Computed values

When dissolved Ge in Hf in P63/mmc is calculated with PBEsol on r²SCAN geometries (remark: the same calculation in r2SCAN missed its lab check on differences between solutes), the equilibrium activation energy for diffusion by the vacancy mechanism, relative to its most stable site is 3.11 eV. When dissolved Sc in Os in P63/mmc is calculated with RPBE on r²SCAN geometries (remark: the same calculation in r2SCAN missed its lab check on differences between solutes), the equilibrium activation energy for diffusion by the vacancy mechanism, relative to its most stable site is 5.61 eV. When K dissolved in cubic Mo in Im3̄m, cubic is calculated with optB86b-vdW on r²SCAN geometries (remark: the same calculation in r2SCAN missed its lab check on differences between solutes), the equilibrium activation energy for diffusion by the vacancy mechanism, relative to its most stable site is 3.69 eV. When Rh dissolved in hexagonal Ru in P6₃/mmc, hexagonal is calculated with RPBE on r²SCAN geometries (remark: the same calculation in r2SCAN missed its lab check on differences between solutes), the equilibrium activation energy for diffusion by the vacancy mechanism, relative to its most stable site is 4.69 eV. We ran optB86b-vdW on r²SCAN geometries on dissolved Mn in Re in P63/mmc (remark: the same calculation in r2SCAN missed its lab check on differences between solutes) and found that its equilibrium activation energy for diffusion by the vacancy mechanism, relative to its most stable site is 4.84 eV. When dissolved Cr in W in Pm-3n is calculated with DFT-r2SCAN (remark: this method missed its lab check on differences between solutes), the equilibrium activation energy for diffusion by the vacancy mechanism, relative to its most stable site is 6.62 eV. We ran PBEsol on r²SCAN geometries on Be dissolved in cubic Ta in Im3̄m, cubic (remark: the same calculation in r2SCAN missed its lab check on differences between solutes) and found that its equilibrium activation energy for diffusion by the vacancy mechanism, relative to its most stable site is 3.71 eV. When Bi dissolved in cubic Nb in Im3̄m, cubic is calculated with DFT-r2SCAN (remark: this method missed its lab check on differences between solutes), the equilibrium activation energy for diffusion by the vacancy mechanism, relative to its most stable site is 3.21 eV.